DFT results

PET-OMat-S+D3(BJ) (machine-learned potential) gives antimony at the tellurium position (site 3 of 3) in Te$_{5}$Se [#3] (1/20 substitution) a substitution energy E$_{sub}$ of -0.14 eV.